1. Cd3STe2 in Cmc21, #36: PBEsol+D3(BJ) calculated energy band gap 0.7 eV
2. PbLi2Se2 in P-3m1, #164: DFT-LDA calculated energy band gap 1.4 eV